Calculations on a (010) slab of Li$_5$GaGe$_2$O$_8$ (space group P2$_1$) with r²SCAN yield a surface formation energy of 1.03 J/m².

Calculations on a (001) slab of SrMgAs$_2$O$_7$ (space group P2$_1$/c) with r²SCAN yield a surface formation energy of 0.82 J/m².